[PBEsol] Ge2Se3 [C2/c]: density ρ = 5.558 g cm⁻³, mean nearest-neighbor separation = 2.496 angstrom, a-axis lattice constant = 8.718 angstrom, unit cell dimension b = 7.113 angstrom, length of lattice vector c = 7.558 angstrom, conventional unit cell angle β = 103.0 °
[r2SCAN] Ta5Sb [Cmmm]: density ρ = 15.44 g cm⁻³, mean nearest-neighbor separation = 2.856 angstrom, a-axis lattice constant = 4.585 angstrom, unit cell dimension b = 13.61 angstrom, length of lattice vector c = 3.538 angstrom, min. NN distance for Ta = 2.835 angstrom
[r2SCAN] Ir3RhPt2 [P3m1]: density ρ = 20.31 g cm⁻³, mean nearest-neighbor separation = 2.695 angstrom, a-axis lattice constant = 2.733 angstrom, length of lattice vector c = 13.52 angstrom, average distance from the Ir site to its 12 nearest neighbors = 2.721 angstrom
[r2SCAN] Hf2MoTiO8 [C222]: density ρ = 6.713 g cm⁻³, mean nearest-neighbor separation = 1.998 angstrom, a-axis lattice constant = 5.547 angstrom, unit cell dimension b = 10.11 angstrom, length of lattice vector c = 5.547 angstrom, average distance from the Mo site to its 6 nearest neighbors = 2.031 angstrom
[PBEsol] Ce2ZnNiN [P4/mmm]: density ρ = 7.830 g cm⁻³, mean nearest-neighbor separation = 2.353 angstrom, a-axis lattice constant = 4.748 angstrom, length of lattice vector c = 3.936 angstrom, average distance from the Zn site to its 2 nearest neighbors = 1.968 angstrom
[PBEsol] FeNiSe2 [Pnnm]: density ρ = 7.695 g cm⁻³, mean nearest-neighbor separation = 2.427 angstrom, a-axis lattice constant = 5.240 angstrom, unit cell dimension b = 6.391 angstrom, length of lattice vector c = 3.511 angstrom, average distance from the Fe site to its 8 nearest neighbors = 2.506 angstrom
[r2SCAN+rVV10] CoTeCl [C2/m]: density ρ = 5.727 g cm⁻³, mean nearest-neighbor separation = 2.397 angstrom, a-axis lattice constant = 13.09 angstrom, unit cell dimension b = 3.502 angstrom, length of lattice vector c = 6.284 angstrom, conventional unit cell angle β = 116.7 °
[PBEsol] fct FePt: density ρ = 15.54 g cm⁻³, mean nearest-neighbor separation = 2.658 angstrom, a-axis lattice constant = 2.685 angstrom, length of lattice vector c = 3.718 angstrom, average distance from the Fe site to its 12 nearest neighbors = 2.667 angstrom; vs lab value: a = 2.719, c = 3.722 Å (CuAu type (L1_0), primitive tetragonal cell, c/a = 1.369); FePt (tetraferroplatinum, tetragonal, P4/mmm): density 15.16 g/cm³
[PBEsol] VMnCo4Ga2 [R-3m], R-3m order with 50% unlike pairs: density ρ = 8.759 g cm⁻³, mean nearest-neighbor separation = 2.421 angstrom, a-axis lattice constant = 4.001 angstrom, length of lattice vector c = 39.47 angstrom
[PBEsol] Au3CuIn2 [P3m1]: density ρ = 13.51 g cm⁻³, mean nearest-neighbor separation = 2.737 angstrom, a-axis lattice constant = 3.158 angstrom, length of lattice vector c = 12.58 angstrom, average distance from the Cu site to its 6 nearest neighbors = 2.646 angstrom
[r2SCAN] Sr2Co2GeSi [P4mm]: density ρ = 4.667 g cm⁻³, mean nearest-neighbor separation = 2.569 angstrom, a-axis lattice constant = 3.926 angstrom, length of lattice vector c = 9.091 angstrom, average distance from the Co site to its 4 nearest neighbors = 2.283 angstrom
[r2SCAN] CsCl-type RuAl, (110)-plane biaxial strain: -1.6%: density ρ = 8.187 g cm⁻³, mean nearest-neighbor separation = 2.541 angstrom, min. Ru–1NN distance = 2.541 angstrom, first-shell Ru bond distance (max.) = 2.589 angstrom, strain along the (110) plane normal = 1.139 %; vs lab value: unstrained RuAl (CsCl type (B2), Pm-3m): density 7.87 g/cm³ (theoretical density)
[r2SCAN] AgSnBi [P4/nmm]: density ρ = 8.822 g cm⁻³, mean nearest-neighbor separation = 2.960 angstrom
[r2SCAN] FeAg12In3 [P4/mmm]: density ρ = 9.848 g cm⁻³, mean nearest-neighbor separation = 2.900 angstrom, a-axis lattice constant = 4.170 angstrom, length of lattice vector c = 16.43 angstrom, average distance from the Ag site to its 12 nearest neighbors = 2.935 angstrom
[r2SCAN+D3(BJ)] NbW3S4Te4 [Pm]: density ρ = 7.995 g cm⁻³, mean nearest-neighbor separation = 2.522 angstrom, a-axis lattice constant = 5.838 angstrom, unit cell dimension b = 3.356 angstrom, length of lattice vector c = 13.60 angstrom, conventional unit cell angle β = 90.31 °
[r2SCAN] AgBiTe2 [P4/mmm]: density ρ = 7.947 g cm⁻³, mean nearest-neighbor separation = 3.102 angstrom, a-axis lattice constant = 4.387 angstrom, length of lattice vector c = 6.210 angstrom, min. NN distance for Bi = 3.102 angstrom; vs lab value: AgBiTe2 (phase not stated): density 8.14 g/cm³ (X-ray density)
[r2SCAN] Ga2S2Te [Immm]: density ρ = 4.787 g cm⁻³, mean nearest-neighbor separation = 2.449 angstrom, a-axis lattice constant = 3.579 angstrom, unit cell dimension b = 5.262 angstrom, average distance from the Ga site to its 6 nearest neighbors = 2.607 angstrom
[r2SCAN] NiPd5Si3 [I-4m2]: density ρ = 8.407 g cm⁻³, mean nearest-neighbor separation = 2.414 angstrom, a-axis lattice constant = 4.012 angstrom, length of lattice vector c = 16.57 angstrom, average distance from the Ni site to its 4 nearest neighbors = 2.381 angstrom
[PBEsol] ScAgCd2 [Fm-3m]: density ρ = 8.198 g cm⁻³, mean nearest-neighbor separation = 2.918 angstrom, a-axis lattice constant = 6.739 angstrom, average distance from the Cd site to its 8 nearest neighbors = 2.918 angstrom
[r2SCAN+rVV10] AgZnBi [Cmcm]: density ρ = 9.511 g cm⁻³, mean nearest-neighbor separation = 2.778 angstrom, a-axis lattice constant = 3.268 angstrom, unit cell dimension b = 19.48 angstrom, length of lattice vector c = 4.194 angstrom, average distance from the Ag site to its 12 nearest neighbors = 2.887 angstrom
[PBEsol] WTiCo8Al2 [P3m1]: density ρ = 9.071 g cm⁻³, mean nearest-neighbor separation = 2.399 angstrom, a-axis lattice constant = 4.623 angstrom, length of lattice vector c = 7.487 angstrom, average distance from the Ti site to its 16 nearest neighbors = 2.743 angstrom
[PBEsol] SrAg2Hg6 [Immm]: density ρ = 11.46 g cm⁻³, mean nearest-neighbor separation = 2.900 angstrom, a-axis lattice constant = 3.930 angstrom, unit cell dimension b = 8.600 angstrom, length of lattice vector c = 12.91 angstrom, average distance from the Ag site to its 10 nearest neighbors = 3.115 angstrom
[r2SCAN] TaAu3Ni [C2/c]: density ρ = 17.18 g cm⁻³, mean nearest-neighbor separation = 2.690 angstrom, a-axis lattice constant = 4.885 angstrom, unit cell dimension b = 13.93 angstrom, length of lattice vector c = 4.881 angstrom, conventional unit cell angle β = 104.9 °
[r2SCAN] Ga6AsP5 [C222]: density ρ = 4.350 g cm⁻³, mean nearest-neighbor separation = 2.367 angstrom, a-axis lattice constant = 5.485 angstrom, unit cell dimension b = 16.45 angstrom, length of lattice vector c = 5.486 angstrom, average distance from the P site to its 4 nearest neighbors = 2.365 angstrom
[r2SCAN] VPtGa [P63/mmc] (remark: not the ground state; doubtful): density ρ = 12.20 g cm⁻³, mean nearest-neighbor separation = 2.549 angstrom, a-axis lattice constant = 4.332 angstrom, length of lattice vector c = 5.291 angstrom, average distance from the Pt site to its 11 nearest neighbors = 2.706 angstrom
[PBEsol] MnPtS2 [R-3m]: density ρ = 8.756 g cm⁻³, mean nearest-neighbor separation = 2.245 angstrom, a-axis lattice constant = 3.084 angstrom, length of lattice vector c = 21.70 angstrom, average distance from the Pt site to its 2 nearest neighbors = 2.252 angstrom
[r2SCAN] Hg5Cu3 [P4/mmm]: density ρ = 13.66 g cm⁻³, mean nearest-neighbor separation = 2.782 angstrom, a-axis lattice constant = 3.055 angstrom, average distance from the Hg site to its 12 nearest neighbors = 3.016 angstrom
[r2SCAN] Sr3CaHg4O8 [Pm]: density ρ = 8.232 g cm⁻³, mean nearest-neighbor separation = 2.283 angstrom, a-axis lattice constant = 6.206 angstrom, unit cell dimension b = 3.398 angstrom, length of lattice vector c = 11.80 angstrom, conventional unit cell angle β = 90.14 °
[HSE06] PbHfSiO5 [C2/c]: density ρ = 7.537 g cm⁻³, mean nearest-neighbor separation = 1.814 angstrom, a-axis lattice constant = 6.945 angstrom, unit cell dimension b = 9.184 angstrom, length of lattice vector c = 7.513 angstrom, conventional unit cell angle β = 114.8 °
[PBEsol] ScS2 [P21/c]: density ρ = 3.597 g cm⁻³, mean nearest-neighbor separation = 2.469 angstrom, a-axis lattice constant = 7.431 angstrom, unit cell dimension b = 3.648 angstrom, length of lattice vector c = 7.430 angstrom, conventional unit cell angle β = 90.14 °
[r2SCAN+D3(BJ)] Sn2Zr2Se7Te [Pm]: density ρ = 5.611 g cm⁻³, mean nearest-neighbor separation = 2.705 angstrom, a-axis lattice constant = 6.801 angstrom, unit cell dimension b = 3.789 angstrom, length of lattice vector c = 12.64 angstrom, conventional unit cell angle β = 91.23 °
[HSE06+D3] C10H6Te2 [P-1], 0.5 GPa: density ρ = 2.803 g cm⁻³, mean nearest-neighbor separation = 1.260 angstrom, average distance from the Te site to its 2 nearest neighbors = 2.072 angstrom